Calculated properties

a-In–Ga–Zn–O with cation ratio In:Ga:Zn = 10:1:1, Zn atom (bonded to 4 O at 1.92 to 2.03 Å), defect-free, quenched sample 5 / LAK on r2SCAN geometries (remark: such values missed their lab check; a learned potential made the glass) / C_Q(⁶⁷Zn): 19.5 MHz
indium zinc oxide (amorphous, 1 In per 2 Zn), Zn atom (neighbours O at 1.99, 2.05, 2.06 and 2.07 Å; H at 1.82 Å; nearest metal Zn at 2.89 Å; 1.82 Å from the defect) at interstitial H (charge -1; as H on metal; nearest metals Zn at 1.8 Å, In at 2.0 Å, Zn at 2.8 Å, Zn at 3.0 Å and In at 3.0 Å) / r2SCAN (remark: such values missed their lab check; a learned potential made the glass; usually not the lowest form at this charge) / C_Q(⁶⁷Zn): 11.1 MHz / asymmetry parameter of the nuclear quadrupole interaction: 0.74
indium zinc oxide (amorphous, 2 In per 1 Zn), Zn atom (bonded to 4 O; 3.73 Å from the defect) at an O vacancy holding one H (charge -1; as H on metal; the missing O was bonded to 3 In; nearest metals In at 1.8 Å, In at 2.0 Å, In at 3.0 Å, In at 3.5 Å and Zn at 3.5 Å) / HSE06 on r2SCAN geometries (remark: such values missed their lab check; a learned potential made the glass; it may ionize in a larger cell; metals trap two of the electrons, and in HSE06 such forms are almost never as stable as charge +1; includes a lasting rearrangement of the glass; the sign means little, as η is near 1) / C_Q(⁶⁷Zn): -16.1 MHz
gallium zinc oxide (amorphous, 1 Ga per 5 Zn), Zn atom (bonded to 3 O; 3.54 Å from the defect) at interstitial H (charge -1; as a hydroxyl; nearest metals Zn at 2.5 Å, Zn at 2.5 Å, Zn at 2.6 Å, Zn at 2.6 Å and Zn at 2.9 Å) / HSE06 on r2SCAN geometries (remark: such values missed their lab check; a learned potential made the glass; it may ionize in a larger cell; metals trap two of the electrons, and in HSE06 such forms are almost never as stable as charge +1; includes a lasting rearrangement of the glass) / C_Q(⁶⁷Zn): 13.8 MHz
gallium zinc oxide (amorphous, 1 Ga per 2 Zn), Zn atom (with a share of the trapped electrons; neighbours O at 1.96, 2.00 and 2.17 Å; nearest metal Ga at 2.47 Å; 1.97 Å from the defect) at an O vacancy (charge 0; the missing O was bonded to 1 Ga and 3 Zn; nearest metals Ga at 1.4 Å, Zn at 2.0 Å, Zn at 2.4 Å, Zn at 2.5 Å and Ga at 3.4 Å) / HSE06 on r2SCAN geometries (remark: such values missed their lab check; a learned potential made the glass; includes a lasting rearrangement of the glass) / C_Q(⁶⁷Zn): 21.9 MHz / asymmetry parameter of the nuclear quadrupole interaction: 0.58
indium zinc oxide (amorphous, 1 In per 3 Zn), Zn atom (bonded to 5 O; 3.48 Å from the defect) at an O vacancy with one H 2.5 Å away (charge -1; as H on metal; the missing O was bonded to 1 In and 3 Zn; the metals nearest to the vacant site are Zn at 1.5 Å, Zn at 1.7 Å, In at 2.1 Å, Zn at 2.1 Å and Zn at 3.1 Å) / LAK on r2SCAN geometries (remark: such values missed their lab check; a learned potential made the glass; it may ionize in a larger cell; metals trap two of the electrons, and in HSE06 such forms are almost never as stable as charge +1; the sign means little, as η is near 1) / C_Q(⁶⁷Zn): 14.3 MHz
gallium zinc oxide (amorphous, 2 Ga per 1 Zn), Zn atom (bonded to 4 O; to 5 O without the defect; 2.12 Å from the defect) at an O vacancy (charge 0; the missing O was bonded to 2 Ga and 1 Zn; nearest metals Ga at 1.4 Å, Ga at 1.5 Å, Zn at 2.1 Å, Zn at 3.1 Å and Ga at 3.1 Å) / LAK on r2SCAN geometries (remark: such values missed their lab check; a learned potential made the glass) / C_Q(⁶⁷Zn): -20.5 MHz
a-In–Ga–Zn–O with cation ratio In:Ga:Zn = 2:1:2, Zn atom (bonded to 5 O; 2.79 Å from the defect) at an O vacancy holding one H (charge +1; as H on metal; the missing O was bonded to 2 Ga and 1 Zn; nearest metals Ga at 1.7 Å, Zn at 2.1 Å, Ga at 2.8 Å, Zn at 2.9 Å and In at 3.4 Å) / HSE06 on r2SCAN geometries (remark: such values missed their lab check; a learned potential made the glass; includes a lasting rearrangement of the glass) / C_Q(⁶⁷Zn): -22.7 MHz
amorphous InGaZnO4 (cooled at 3 K/ps), Zn atom (bonded to 4 O; 3.35 Å from the defect) at an O vacancy holding one H (charge -1; as H on metal; the missing O was bonded to 1 In, 1 Ga and 2 Zn; nearest metals Zn at 1.3 Å, Ga at 1.9 Å, Zn at 1.9 Å, In at 2.6 Å and Ga at 3.2 Å) / LAK on r2SCAN geometries (remark: such values missed their lab check; a learned potential made the glass; it may ionize in a larger cell; metals trap two of the electrons, and in HSE06 such forms are almost never as stable as charge +1) / C_Q(⁶⁷Zn): 25.8 MHz
indium zinc oxide (amorphous, 1 In per 5 Zn), Zn atom (neighbours O at 1.83, 1.89 and 1.94 Å; nearest metal Zn at 2.65 Å; 2.32 Å from the defect) at an O vacancy (charge +2; the missing O was bonded to 2 In and 2 Zn; nearest metals Zn at 2.3 Å, Zn at 2.4 Å, In at 2.4 Å, In at 2.7 Å and Zn at 2.9 Å) / LAK on r2SCAN geometries (remark: such values missed their lab check; a learned potential made the glass) / C_Q(⁶⁷Zn): 54.8 MHz / asymmetry parameter of the nuclear quadrupole interaction: 0.46
gallium zinc oxide (amorphous, 1 Ga per 1 Zn), Zn atom (neighbours O at 1.91, 2.00 and 2.12 Å; H at 1.58 Å; nearest metal Zn at 2.92 Å; 1.58 Å from the defect) at an O vacancy with one H 2.2 Å away (charge -1; as H on metal; the missing O was bonded to 1 Ga and 3 Zn; the metals nearest to the vacant site are Zn at 1.5 Å, Zn at 1.9 Å, Zn at 2.1 Å, Ga at 2.3 Å and Ga at 3.4 Å) / HSE06 on r2SCAN geometries (remark: such values missed their lab check; a learned potential made the glass; the structure isn't a minimum in HSE06; metals trap two of the electrons) / C_Q(⁶⁷Zn): 28.0 MHz / asymmetry parameter of the nuclear quadrupole interaction: 0.79
a-In–Ga–Zn–O with cation ratio In:Ga:Zn = 2:1:3, Zn atom (bonded to 4 O; 3.15 Å from the defect) at an O vacancy holding one H (charge +1; as H on metal; the missing O was bonded to 3 In and 1 Zn; nearest metals In at 2.0 Å, In at 2.1 Å, Zn at 2.5 Å, In at 2.6 Å and Zn at 3.2 Å) / r2SCAN (remark: such values missed their lab check; a learned potential made the glass) / C_Q(⁶⁷Zn): -12.8 MHz / asymmetry parameter of the nuclear quadrupole interaction: 0.30
amorphous In-Ga-Zn oxide (In:Ga:Zn = 5:1:6), Zn atom (bonded to 4 O; to 5 O without the defect; 2.25 Å from the defect) at interstitial H (charge -1; as a hydroxyl; nearest metals Zn at 2.2 Å, Zn at 2.4 Å, In at 2.5 Å, Zn at 2.7 Å and In at 2.7 Å) / LAK on r2SCAN geometries (remark: such values missed their lab check; a learned potential made the glass; it may ionize in a larger cell; metals trap two of the electrons, and in HSE06 such forms are almost never as stable as charge +1) / C_Q(⁶⁷Zn): 21.5 MHz
a-In–Ga–Zn–O with cation ratio In:Ga:Zn = 3:1:1, Zn atom (bonded to 4 O; 3.47 Å from the defect) at interstitial H (charge +1; as a hydroxyl; nearest metals Ga at 2.4 Å, Zn at 2.4 Å, Zn at 2.7 Å, In at 3.0 Å and In at 3.2 Å) / LAK on r2SCAN geometries (remark: such values missed their lab check; a learned potential made the glass) / C_Q(⁶⁷Zn): 14.4 MHz
a-In–Ga–Zn–O with cation ratio In:Ga:Zn = 1:1:4, Zn atom (bonded to 5 O at 1.97 to 2.41 Å), defect-free, quenched sample 6 / LAK on r2SCAN geometries (remark: such values missed their lab check; a learned potential made the glass) / C_Q(⁶⁷Zn): 17.3 MHz
a-In–Ga–Zn–O with cation ratio In:Ga:Zn = 1:3:6, Zn atom (with a share of the trapped electrons; neighbours O at 1.96, 2.00 and 2.17 Å; nearest metal Zn at 2.57 Å; 1.63 Å from the defect) at an O vacancy (charge 0; the missing O was bonded to 4 Zn; nearest metals Zn at 1.6 Å, Zn at 1.8 Å, Zn at 1.9 Å, Zn at 2.6 Å and Ga at 3.5 Å) / HSE06 on r2SCAN geometries (remark: such values missed their lab check; a learned potential made the glass) / C_Q(⁶⁷Zn): 20.6 MHz / asymmetry parameter of the nuclear quadrupole interaction: 0.89
gallium zinc oxide (amorphous, 5 Ga per 1 Zn), Zn atom (bonded to 4 O at 1.92 to 2.08 Å), defect-free, quenched sample 7 / r2SCAN with semicore states (remark: such values missed their lab check; a learned potential made the glass) / C_Q(⁶⁷Zn): -14.4 MHz